Relaxed structures from a DFT study of Mg on Ga's site at the As core of the Frank partial of vacancy type in GaAs (F-43m)

They can include metastable forms and reference structures, such as a clean host or a free molecule. Learned potentials proposed many of the starting structures, and made any amorphous part.

The defect in the dipole's cell (As308Ga307Mg, charge -1), relaxed in r2SCAN:
616
Lattice="21.3215 -21.2769 -1.8854 20.0624 21.2769 1.9412 0 0 16.0337" pbc="T T T"
Ga 26.294 -11.043 0.03
As 26.296 -8.584 0.032
Ga 28.543 -7.616 0.007
As 33.071 -7.452 0.031
Ga 7.864 -6.64 0.044
As 28.516 -5.206 0.02
Ga 24.008 -4.543 0.038
As 7.914 -4.172 0.033
Ga 30.556 -3.875 0.033
As 35.281 -3.732 0.049
Ga 10.275 -3.607 -0.035
Ga 3.355 -2.956 0.031
As 24.098 -2.109 0.034
Ga 29.535 -1.697 0.032
Ga 26.358 -1.223 0.018
As 3.5 -0.471 0.044
As 37.71 -0.353 0.049
As 19.106 -18.342 0.092
Ga 21.495 -17.58 0.095
As 21.586 -15.118 0.074
Ga 23.946 -14.34 0.062
Ga 16.945 -14.1 0.078
As 23.974 -11.877 0.051
As 17.002 -11.635 0.072
Ga 19.349 -10.948 0.066
Ga 12.429 -10.398 0.078
As 19.382 -8.499 0.064
As 12.447 -7.945 0.091
Ga 21.703 -7.752 0.053
Ga 14.815 -7.38 0.064
Ga 35.274 -6.26 0.05
As 21.708 -5.308 0.051
As 14.847 -4.95 0.071
Ga 17.192 -4.309 0.067
Ga 37.639 -2.849 0.055
As 17.231 -1.896 0.088
Ga 19.543 -1.164 0.06
Ga 12.661 -0.591 0.204
As 12.186 1.617 1.169
Ga 9.5 7.545 1.78
As 7.371 6.178 1.941
As 14.084 7.673 1.936
As 9.545 10.011 1.875
As 16.306 11.029 1.949
Ga 11.688 11.333 1.911
Ga 27.469 -14.295 2.036
As 27.48 -11.792 2.041
Ga 29.696 -10.63 2.012
As 29.767 -8.164 2.029
Ga 25.155 -7.767 2.039
Ga 31.895 -6.78 2.038
As 25.154 -5.316 2.038
Ga 27.412 -4.386 2.023
As 31.89 -4.269 2.038
As 4.505 -3.836 2.033
Ga 6.895 -3.166 2.036
Ga 34.056 -2.932 2.046
As 27.727 -1.954 2.025
Ga 22.986 -1.248 2.041
As 7.179 -0.654 2.025
As 34.065 -0.303 2.04
Ga 4.821 0.314 2.023
Ga 31.871 0.994 2.027
As 22.978 1.179 2.033
As 16.133 1.347 1.95
Ga 25.284 1.953 2.025
Ga 18.411 2.064 2.039
As 4.975 2.816 2.013
As 32.154 3.478 2.019
Ga 7.386 3.603 2.018
Ga 34.539 4.034 2.023
As 25.295 4.36 2.017
As 18.516 4.505 2.031
Ga 27.639 4.927 2.016
Ga 20.799 5.29 2.018
As 34.65 6.52 2.013
As 27.721 7.361 2.002
As 20.836 7.734 1.987
Ga 30.099 7.866 2.006
Ga 23.148 8.474 1.993
Ga 16.333 8.584 1.957
As 30.123 10.323 1.999
As 23.183 10.92 1.98
Ga 25.522 11.603 1.987
Ga 18.61 11.867 1.962
As 25.561 14.05 1.977
As 18.637 14.324 1.954
Ga 20.976 15.105 1.965
As 21.046 17.565 1.959
As 22.682 -18.407 2.104
Ga 17.937 -17.489 2.094
As 25.124 -15.15 2.069
As 18.063 -15.011 2.082
Ga 20.426 -14.278 2.079
As 20.482 -11.815 2.069
As 13.547 -11.334 2.071
Ga 22.819 -11.046 2.057
Ga 15.9 -10.713 2.075
As 22.845 -8.588 2.053
As 15.924 -8.265 2.077
As 8.958 -7.568 2.055
Ga 18.271 -7.618 2.068
Ga 11.308 -6.958 2.065
As 18.294 -5.184 2.068
As 11.323 -4.477 2.07
Ga 20.607 -4.449 2.057
Ga 13.734 -4.114 2.084
As 20.681 -2.014 2.053
As 13.728 -1.726 2.132
Ga 16.099 -1.024 2.101
Ga 38.952 0.456 2.051
Ga 14.011 5.275 2.098
As 11.588 4.727 2.567
As 12.711 1.483 3.547
As 10.855 6.875 3.676
Ga 12.891 8.29 3.913
As 12.887 10.724 3.929
As 15.148 14.254 3.943
As 17.503 17.601 3.948
As 19.97 20.877 3.949
Ga 26.282 -11.042 4.045
As 26.287 -8.582 4.045
As 12.449 -7.937 4.046
Ga 28.52 -7.583 4.025
As 33.074 -7.457 4.044
As 28.503 -5.184 4.034
Ga 24.014 -4.546 4.045
Ga 30.554 -3.871 4.038
As 35.281 -3.731 4.049
Ga 3.355 -2.96 4.029
As 24.102 -2.113 4.045
Ga 29.533 -1.694 4.014
Ga 26.363 -1.228 4.04
As 3.503 -0.476 4.002
Ga 1.165 0.396 3.997
As 30.532 0.501 4.036
Ga 35.358 0.518 4.035
As 26.396 1.152 4.035
Ga 21.832 2.014 4.03
Ga 15.071 2.093 3.964
As 35.616 3.05 4.031
Ga 3.754 3.649 3.998
As 28.733 4.119 4.039
As 21.904 4.449 4.027
Ga 31.12 4.481 4.035
Ga 24.209 5.189 4.036
Ga 17.416 5.336 4.032
As 31.208 6.939 4.016
Ga 33.573 7.484 4.02
As 24.266 7.619 3.997
As 17.433 7.775 3.981
Ga 26.605 8.274 3.985
Ga 19.727 8.581 3.992
As 26.639 10.708 3.985
As 19.745 11.032 3.972
Ga 29.013 11.251 4
Ga 15.13 11.774 3.951
Ga 22.071 11.794 3.981
As 22.119 14.252 3.972
Ga 24.472 14.968 3.983
Ga 17.466 15.131 3.955
Ga 19.873 18.4 3.958
As 19.107 -18.342 4.103
Ga 21.496 -17.584 4.108
As 21.584 -15.12 4.086
Ga 23.942 -14.344 4.077
Ga 16.944 -14.106 4.083
As 23.966 -11.879 4.064
As 17.003 -11.641 4.076
Ga 19.349 -10.951 4.073
Ga 12.435 -10.39 4.061
As 19.383 -8.502 4.069
Ga 21.706 -7.756 4.059
Ga 14.816 -7.374 4.091
Ga 7.854 -6.642 4.059
Ga 35.275 -6.259 4.057
As 21.714 -5.312 4.057
As 14.843 -4.942 4.105
Ga 17.192 -4.324 4.077
As 7.894 -4.172 4.064
Ga 37.639 -2.847 4.062
As 17.25 -1.911 4.067
Ga 19.556 -1.162 4.053
As 37.709 -0.35 4.053
As 19.532 1.266 4.055
As 8.547 2.612 4.059
As 15.156 4.495 4.075
Ga 10.263 -3.656 4.181
Ga 12.7 -0.822 4.188
Ga 8.253 0.108 4.151
Ga 11.006 3.11 4.32
As 10.339 -1.247 4.832
Ga 28.609 1.829 4.792
Ga 9.564 7.327 5.79
As 9.601 9.879 5.837
As 7.351 6.144 5.907
As 13.996 7.535 5.94
Ga 11.684 11.322 5.929
As 27.492 -11.805 6.039
Ga 29.719 -10.664 5.96
As 29.777 -8.184 6.005
Ga 31.889 -6.768 6.037
Ga 27.413 -4.378 6.043
As 31.888 -4.255 6.044
As 4.469 -3.851 6.043
As 27.747 -1.949 6.04
Ga 22.972 -1.26 6.048
As 34.125 -0.331 6.048
Ga 4.668 0.336 6.034
Ga 31.931 0.874 6.037
As 22.936 1.167 6.03
Ga 25.214 1.912 6.026
As 4.95 2.819 6.006
As 32.151 3.414 6.028
Ga 7.374 3.596 6.029
Ga 34.524 4.024 6.034
As 25.337 4.341 6.021
Ga 27.665 5.061 6.021
Ga 20.798 5.286 6.033
As 34.648 6.511 6.026
As 27.707 7.458 6.009
As 20.852 7.73 5.993
Ga 30.102 7.884 6.014
Ga 16.252 8.517 5.976
Ga 23.162 8.477 5.999
As 30.13 10.336 6.007
As 23.184 10.919 5.987
As 16.282 10.983 5.96
Ga 25.528 11.582 5.995
Ga 18.59 11.843 5.972
As 25.558 14.034 5.99
As 18.627 14.308 5.962
Ga 20.969 15.096 5.971
As 21.043 17.559 5.963
As 22.692 -18.406 6.118
Ga 17.934 -17.488 6.103
As 25.14 -15.15 6.08
As 18.06 -15.009 6.091
Ga 20.422 -14.277 6.088
Ga 27.499 -14.313 6.053
As 20.48 -11.815 6.078
As 13.537 -11.316 6.078
Ga 22.816 -11.044 6.068
Ga 15.899 -10.731 6.082
As 22.844 -8.586 6.064
As 15.928 -8.29 6.082
Ga 25.153 -7.763 6.051
As 8.972 -7.575 6.062
Ga 18.272 -7.631 6.076
Ga 11.359 -7.095 6.08
As 25.155 -5.312 6.05
As 18.296 -5.199 6.074
As 11.413 -4.67 6.089
Ga 20.607 -4.46 6.062
Ga 13.753 -4.025 6.116
Ga 6.837 -3.169 6.066
Ga 34.071 -2.944 6.053
As 20.664 -2.027 6.06
Ga 16.212 -1.031 6.085
As 6.925 -0.639 6.087
Ga 38.96 0.454 6.06
As 16.052 1.37 6.097
Ga 18.384 2.101 6.06
As 18.5 4.53 6.058
Ga 13.908 5.086 6.069
As 13.866 -1.589 6.177
As 12.102 3.475 6.432
Ga 28.609 1.831 7.265
As 10.383 -1.194 7.356
As 10.702 6.882 7.856
Ga 12.835 8.208 7.938
As 12.874 10.672 7.936
Ga 26.293 -11.041 8.048
Ga 28.543 -7.614 8.027
As 33.068 -7.441 8.046
As 28.516 -5.204 8.038
Ga 10.281 -3.622 7.991
Ga 3.354 -2.956 8.049
As 24.105 -2.111 8.049
Ga 29.536 -1.695 8.049
Ga 26.364 -1.223 8.034
Ga 8.335 0.204 7.97
Ga 1.161 0.398 8.037
As 30.529 0.503 8.035
As 26.396 1.157 8.023
As 19.575 1.256 8.032
Ga 21.868 2.013 8.041
As 35.615 3.047 8.039
Ga 3.772 3.651 8.012
As 28.732 4.124 8.008
As 21.92 4.448 8.031
Ga 31.12 4.482 8.016
Ga 24.221 5.189 8.009
As 31.208 6.94 8.017
Ga 33.569 7.496 8.024
As 24.266 7.62 8.009
As 17.446 7.777 7.978
Ga 26.605 8.272 8.031
Ga 19.738 8.58 7.988
As 26.636 10.705 8.011
As 19.747 11.03 7.978
Ga 29.008 11.247 8.01
Ga 15.111 11.761 7.955
Ga 22.071 11.791 7.988
As 15.142 14.248 7.951
As 22.11 14.246 7.98
Ga 24.459 14.957 7.988
Ga 17.463 15.129 7.962
As 17.504 17.602 7.955
Ga 19.878 18.403 7.965
As 19.994 20.881 7.957
As 19.105 -18.341 8.109
Ga 21.492 -17.58 8.113
As 21.585 -15.117 8.092
Ga 23.944 -14.339 8.081
Ga 16.945 -14.101 8.096
As 23.973 -11.876 8.069
As 17.003 -11.637 8.091
Ga 19.35 -10.952 8.083
Ga 12.429 -10.404 8.096
As 26.296 -8.583 8.05
As 19.384 -8.505 8.079
As 12.449 -7.952 8.109
Ga 21.705 -7.756 8.069
Ga 14.819 -7.395 8.083
Ga 7.865 -6.641 8.061
Ga 35.274 -6.255 8.066
As 21.713 -5.311 8.066
As 14.855 -4.967 8.091
Ga 24.012 -4.544 8.054
Ga 17.2 -4.332 8.08
As 7.916 -4.173 8.052
Ga 30.556 -3.873 8.052
As 35.28 -3.729 8.065
Ga 37.639 -2.848 8.071
As 17.253 -1.916 8.1
Ga 19.565 -1.174 8.078
Ga 12.711 -0.608 8.135
As 3.495 -0.471 8.062
As 37.71 -0.352 8.066
Ga 35.359 0.516 8.061
As 8.589 2.821 8.055
As 15.113 4.523 8.114
Ga 17.39 5.343 8.073
Ga 14.955 2.114 8.188
Ga 10.729 4.385 8.201
As 12.609 1.727 8.882
Ga 9.472 7.578 9.816
As 14.095 7.659 9.939
As 9.534 10.038 9.898
Ga 11.684 11.349 9.926
Ga 29.693 -10.625 10.042
Ga 27.413 -4.385 10.042
As 27.728 -1.953 10.045
As 7.169 -0.652 10.044
Ga 4.814 0.316 10.04
Ga 31.87 0.995 10.045
As 22.995 1.178 10.048
As 16.272 1.313 10.04
Ga 25.297 1.953 10.041
As 4.974 2.818 10.033
As 32.153 3.478 10.037
Ga 7.388 3.603 10.048
Ga 34.538 4.033 10.04
As 25.298 4.361 10.035
Ga 27.641 4.927 10.033
Ga 20.824 5.299 10.036
As 7.364 6.183 9.962
As 34.65 6.519 10.03
As 27.722 7.36 10.019
As 20.844 7.741 10.005
Ga 30.1 7.865 10.023
Ga 23.156 8.478 10.01
Ga 16.34 8.584 9.977
As 30.123 10.321 10.016
As 23.186 10.923 9.997
As 16.307 11.029 9.964
Ga 25.524 11.604 10.004
Ga 18.612 11.866 9.979
As 25.562 14.051 9.995
As 18.637 14.324 9.97
Ga 20.976 15.104 9.982
As 21.045 17.565 9.976
As 22.68 -18.407 10.121
Ga 17.936 -17.49 10.112
As 25.123 -15.149 10.088
As 18.063 -15.011 10.1
Ga 20.426 -14.278 10.097
Ga 27.468 -14.291 10.059
As 20.482 -11.815 10.087
As 27.479 -11.789 10.06
As 13.547 -11.335 10.09
Ga 22.819 -11.046 10.076
Ga 15.9 -10.715 10.095
As 22.845 -8.588 10.071
As 15.925 -8.266 10.1
As 29.766 -8.159 10.051
Ga 25.155 -7.767 10.057
As 8.96 -7.567 10.073
Ga 18.274 -7.627 10.083
Ga 11.311 -6.964 10.082
Ga 31.895 -6.778 10.059
As 25.154 -5.316 10.057
As 18.301 -5.195 10.083
As 11.333 -4.485 10.087
Ga 20.612 -4.455 10.073
As 31.89 -4.267 10.057
Ga 13.743 -4.112 10.096
As 4.506 -3.835 10.05
Ga 6.896 -3.165 10.054
Ga 34.056 -2.931 10.064
As 20.693 -2.02 10.072
As 13.717 -1.719 10.119
Ga 22.997 -1.249 10.058
Ga 16.096 -1.077 10.092
As 34.064 -0.302 10.057
Ga 38.951 0.456 10.069
Ga 18.535 2.09 10.057
As 18.539 4.522 10.054
Ga 14.006 5.263 10.149
As 11.579 4.753 10.578
As 12.783 1.499 11.394
As 10.854 6.892 11.688
Ga 12.896 8.301 11.912
As 12.889 10.732 11.934
Ga 28.519 -7.582 12.047
Ga 3.355 -2.959 12.046
Ga 29.535 -1.694 12.032
As 3.502 -0.476 12.02
Ga 1.164 0.397 12.014
Ga 15.107 2.09 11.996
As 35.615 3.05 12.049
Ga 3.752 3.649 12.017
As 21.911 4.451 12.05
As 31.208 6.938 12.034
Ga 33.573 7.482 12.038
As 24.269 7.622 12.015
As 17.439 7.779 11.999
Ga 26.607 8.276 12.002
Ga 19.732 8.584 12.011
As 26.64 10.71 12.002
As 19.748 11.035 11.99
Ga 29.014 11.251 12.017
Ga 15.133 11.778 11.966
Ga 22.073 11.796 11.999
As 15.149 14.257 11.958
As 22.12 14.254 11.989
Ga 24.473 14.969 12
Ga 17.467 15.133 11.972
As 17.503 17.602 11.965
Ga 19.872 18.401 11.975
As 19.969 20.878 11.967
As 19.107 -18.342 12.12
Ga 21.496 -17.584 12.126
As 21.584 -15.12 12.104
Ga 23.942 -14.344 12.095
Ga 16.944 -14.105 12.102
As 23.966 -11.878 12.083
As 17.003 -11.641 12.096
Ga 19.349 -10.95 12.092
Ga 26.281 -11.042 12.066
Ga 12.436 -10.388 12.079
As 26.287 -8.581 12.065
As 19.383 -8.501 12.089
As 12.45 -7.935 12.065
Ga 21.706 -7.756 12.077
As 33.076 -7.463 12.06
Ga 14.814 -7.361 12.11
Ga 7.858 -6.634 12.077
Ga 35.276 -6.26 12.074
As 21.714 -5.311 12.077
As 28.502 -5.183 12.054
As 14.839 -4.925 12.129
Ga 24.014 -4.545 12.064
Ga 17.195 -4.333 12.086
As 7.903 -4.163 12.081
Ga 30.555 -3.872 12.059
As 35.281 -3.732 12.066
Ga 37.639 -2.848 12.079
As 24.102 -2.111 12.066
As 17.253 -1.923 12.071
Ga 19.56 -1.165 12.065
Ga 26.363 -1.228 12.059
As 37.708 -0.351 12.071
As 30.531 0.501 12.054
Ga 35.358 0.518 12.053
As 26.395 1.153 12.059
As 19.572 1.264 12.088
Ga 21.863 2.015 12.051
As 8.579 2.613 12.073
As 28.732 4.118 12.057
As 15.174 4.495 12.104
Ga 31.119 4.481 12.053
Ga 24.214 5.191 12.055
Ga 17.429 5.341 12.059
Ga 10.274 -3.641 12.187
Ga 12.725 -0.774 12.183
Ga 8.255 0.111 12.165
Ga 11.073 3.077 12.289
As 10.356 -1.227 12.814
Ga 28.608 1.828 12.815
Ga 9.581 7.312 13.828
As 7.359 6.144 13.922
As 13.994 7.559 13.937
As 9.608 9.868 13.857
Ga 11.689 11.314 13.945
Ga 29.725 -10.673 13.979
As 29.779 -8.192 14.022
Ga 4.673 0.335 14.048
As 4.956 2.818 14.017
As 32.15 3.414 14.046
Ga 7.383 3.596 14.039
As 25.337 4.342 14.042
Ga 27.665 5.061 14.039
As 34.648 6.511 14.044
As 27.707 7.459 14.027
As 20.853 7.732 14.012
Ga 30.103 7.885 14.032
Ga 16.254 8.524 13.994
Ga 23.162 8.479 14.017
As 30.131 10.338 14.025
As 23.186 10.922 14.005
As 16.285 10.988 13.975
Ga 25.529 11.585 14.012
Ga 18.592 11.847 13.99
As 25.562 14.038 14.007
As 18.628 14.31 13.979
Ga 20.97 15.098 13.989
As 21.044 17.56 13.979
As 22.694 -18.406 14.133
Ga 17.935 -17.488 14.12
As 25.143 -15.151 14.095
As 18.06 -15.009 14.109
Ga 20.422 -14.277 14.105
Ga 27.504 -14.317 14.068
As 20.48 -11.814 14.097
As 27.495 -11.808 14.056
As 13.537 -11.313 14.096
Ga 22.815 -11.043 14.086
Ga 15.898 -10.725 14.099
As 22.843 -8.585 14.082
As 15.926 -8.282 14.099
Ga 25.152 -7.762 14.069
As 8.975 -7.57 14.079
Ga 18.27 -7.623 14.094
Ga 11.361 -7.082 14.095
Ga 31.893 -6.779 14.055
As 25.153 -5.312 14.069
As 18.29 -5.191 14.096
As 11.415 -4.655 14.101
Ga 20.602 -4.456 14.08
Ga 27.411 -4.377 14.062
As 31.89 -4.264 14.062
Ga 13.747 -3.977 14.136
As 4.471 -3.849 14.059
Ga 6.839 -3.163 14.082
Ga 34.071 -2.948 14.071
As 20.656 -2.024 14.081
As 27.746 -1.948 14.06
Ga 22.965 -1.257 14.067
Ga 16.219 -1.012 14.077
As 6.93 -0.636 14.105
As 34.125 -0.333 14.065
Ga 38.96 0.454 14.077
Ga 31.93 0.874 14.055
As 22.934 1.169 14.063
As 16.073 1.367 14.086
Ga 25.212 1.912 14.052
Ga 18.374 2.099 14.066
Ga 34.524 4.024 14.052
As 18.496 4.532 14.087
Ga 13.937 5.122 14.108
Ga 20.791 5.287 14.054
As 13.856 -1.528 14.215
As 12.183 3.422 14.408
As 10.384 -1.181 15.339
Ga 28.608 1.83 15.288
As 10.739 6.807 15.868
Ga 8.351 0.209 15.985
As 26.394 1.157 16.046
Mg 14.506 2.052 16.048
Ga 3.776 3.648 16.024
As 28.732 4.125 16.026
Ga 31.12 4.482 16.034
Ga 24.213 5.188 16.027
As 31.208 6.941 16.034
Ga 33.569 7.498 16.042
As 24.264 7.619 16.027
As 17.444 7.78 15.994
Ga 12.834 8.194 15.953
Ga 26.603 8.273 16.048
Ga 19.732 8.583 16.005
As 12.876 10.663 15.952
As 26.637 10.706 16.028
As 19.748 11.033 15.995
Ga 29.009 11.251 16.027
Ga 15.11 11.758 15.973
Ga 22.07 11.792 16.006
As 15.142 14.246 15.968
As 22.111 14.248 15.997
Ga 24.46 14.959 16.004
Ga 17.463 15.129 15.98
As 17.505 17.602 15.972
Ga 19.879 18.403 15.982
As 19.994 20.881 15.975
Ga 1.164 0.398 16.053
As 30.529 0.501 16.053
Ga 35.359 0.516 16.078
As 19.54 1.264 16.062
Ga 21.835 2.012 16.067
As 8.588 2.811 16.06
As 35.616 3.047 16.056
As 21.912 4.447 16.051
As 15.105 4.51 16.129
Ga 17.35 5.344 16.095
Ga 10.779 4.256 16.216
